First-principles data

G0W0 with spin-orbit coupling run on zincblende CdSe (space group F4̄3m) finished: theoretical E_gap = 1.5 eV [experimental value: band gap 1.7 eV (zincblende, 300 K)]
HSEsol run on double perovskite LiLa₂NbO₆ finished: formation energy = -3.2 eV per atom
r²SCAN run on NdTh (space group R-3m) finished: phonon-limited resistivity along the most conductive direction at 300 K = 47.26 μΩ-cm
r²SCAN run on monoclinic Co₄MnS₈ (space group C2/m) finished: largest site-resolved magnetic moment = 3.46 μB, magnetisation μ0M = 0.19 T, modulus of the electron spin polarization P(EF) = 26 %, energy of the lowest non-ferromagnetic order relative to the ferromagnetic state = 17 meV per magnetic atom